Hf diffusion via vacancies in AlIr [Pm-3m] (substituting for Al, as a complex with a vacant Al site) was studied in RPBE on r2SCAN geometries (remark: not checked against measurements; activation energies built on it missed their lab check), where its 3D migration barrier equals 3.19 eV and its E_saddle,max (solute hops) − E_min (solute–vacancy pair) equals 3.19 eV.
The reaction PH2C(CH3)3(g) → PHC(CH3)3* + H* (dissociative adsorption; PHC(CH3)3 goes to the In atom and H to the As atom) at a threefold atom at the trench's edge and the dimer atom that it bears (bare In and bare As) on clean InAs(001) β2(2×4) (2.96 nm² surface cell) was studied in rev-vdW-DF2//r2SCAN+rVV10 (remark: r2SCAN+rVV10 missed its lab check on barriers), where its energy barrier measured from the adsorbed state equals 1.23 eV, its ΔE_TS with reactants at infinite separation as reference equals 0.27 eV and its reverse barrier height E_b,rev equals 0.75 eV.
an adsorbed Pb monomer on clean W2N(001) in the tetragonal β-Mo2N-type phase was studied in transition-state theory on RPBE with rev-vdW-DF2's prefactor (remark: the same calculation in r2SCAN+rVV10 missed its lab check on barriers; the surface is metastable, as it has a lower form), where its jump rate per path along the easiest diffusion direction at 25 °C equals 0.00062 s⁻¹, its jump rate per path along the easiest diffusion direction at 100 °C equals 0.84 s⁻¹, its jump rate per path along the easiest diffusion direction at 250 °C equals 3100 s⁻¹ and its jump rate per path along the easiest diffusion direction at 400 °C equals 300000 s⁻¹.
A C atom (in C16H41N4Ta; bonded to N and 3 C) of reacted Ta(NtBu)(NEt2)3 (turned into C16H41N4Ta (with H2 from the slab, on O)) on amorphous Al2O3 with 7.2 OH per nm² (coverage 0.45 per nm²) was studied in PBEsol ΔSCF on r2SCAN+rVV10 geometries (remark: not checked against measurements; one small patch, and a learned potential made the glass; the surface is metastable, as it has a lower form; other products may be lower), where its core-level C 1s binding-energy shift (relative to C bonded to N and 3 C in gaseous Ta(NtBu)(NEt2)3) equals -0.08 eV.
An O atom (bonded to 1 In, 1 Ga and 2 Zn; 3.59 Å from the defect) at interstitial H (charge -1; as a hydroxyl; nearest metals Zn at 2.4 Å, Ga at 2.4 Å, In at 2.7 Å, Zn at 2.8 Å and Zn at 2.8 Å) in amorphous 1:3:2 indium-gallium-zinc oxide was studied in HSE06 on r2SCAN geometries (remark: such values missed their lab check; a learned potential made the glass; metals trap two of the electrons, and in HSE06 such forms are almost never as stable as charge +1), where its ¹⁷O quadrupole coupling constant (C_Q) equals -3.00 MHz.
A C–In defect pair (C_O–In_Hf) in monoclinic hafnium(IV) oxide (charge 0, spin 1/2, on the O site with 3 Hf at a mean 2.08 Å, about C1 symmetry, nucleus: O with 3 Hf at 2.13 to 2.18 Å and 1 In at 2.42 Å, 2.87 Å from the atom with the most spin) was studied in r2SCAN on HSE06 geometries (remark: in a test radical the isotropic part was over 25% off the all-electron value), where its isotropic ¹⁷O hyperfine constant A_iso equals -6.39 MHz and its A_dip(¹⁷O) (A∥ = A_iso + 2A_dip) equals -3.03 MHz.
Interstitial C at the 1/2⟨110⟩ edge dislocation in Ag [Fm-3m] (Burgers vector 1/2⟨110⟩, line along ⟨112⟩, glide plane (111), one defect per 9.9 Å of line) was studied in GGA-PBEsol (remark: the same calculation in r2SCAN missed its lab check), where its defect–dislocation interaction energy, with attraction counted as positive equals 0.29 eV.
the reaction SiCl3N(C(CH3)(NCH3))(CH3)* → SiCl2N(C(CH3)(NCH3))(CH3)* + Cl* on Ni/Si-terminated NiSi(010) (axes b < a < c) was studied in optB88-vdW//rev-vdW-DF2 (remark: the same calculation in rev-vdW-DF2 missed its lab check; the saddle is mainly another motion than the bond's breaking), where its energy of the activated complex relative to the reactant in the gas phase equals -1.18 eV.
Within PBEsol on r2SCAN geometries, Ni migration by the vacancy mechanism in VN [P-6m2] (on N's site, paired with a vacancy of N) (remark: the same calculation in r2SCAN missed its lab check; a lower path may be missing) is found to have a Q at fixed vacancy concentration of 2.25 eV.
Within r2SCAN+rVV10, the short-circuited Rh/o-Hf0.5Zr0.5O2/Rh heterostructure (polar Pca2_1 phase, all layers (111)-oriented) (6 cation planes thick, ordered alloy, fcc Rh strained to fit the film, abrupt single-domain model, polarization counted from cubic fluorite, with 1/2 O removed and 1/2 N added for each outermost cation at its top interface, polarized toward the top interface, at the interface that the polarization points toward) (remark: not checked against measurements) is found to have an areal density of N(film)–Rh(electrode) contacts of 13.3 per nm², a minimum d(N–Rh) across the interface (film N, electrode Rh) of 2.03 Å, a mean separation of film N and electrode Rh atoms in contact across the interface of 2.07 Å, an areal density of O(film)–Rh(electrode) contacts of 2.2 per nm², a minimum d(O–Rh) across the interface (film O, electrode Rh) of 2.12 Å and a mean separation of film O and electrode Rh atoms in contact across the interface of 2.12 Å.
Within r2SCAN molecular dynamics, one impact of a neutral 25 eV Ar atom on α-SiO2(0001) (quartz) with 9.7 geminal Si–OH per nm² (normal incidence, on a line 1.53 Å from O at the top and 1.77 Å from H 0.1 Å below the top, slab at 0 K, depth measured down from the highest host atom, negative above it) (remark: one trajectory, not a mean) is found to have a depth z of the projectile 33.9 fs into the simulation of 0.18 Å, a depth z of the projectile 46.9 fs into the simulation of 0.65 Å, a depth z of the projectile 106 fs into the simulation of 0.80 Å, a depth z of the projectile 163.2 fs into the simulation of -0.10 Å, a depth z of the projectile 212.1 fs into the simulation of -1.30 Å and a depth z of the projectile 248.9 fs into the simulation of -2.51 Å.
Within HSE06 hybrid DFT, 2 added Cl at a regular Si-Si bond near the nitridated SiO2/Si(001) interface (1.2 angstroms inside the silicon from interface 1) (remark: one site in one model; this method missed its lab check) is found to have an a_iso (29Si, atom with the most spin, q = -1) of -138.0 MHz.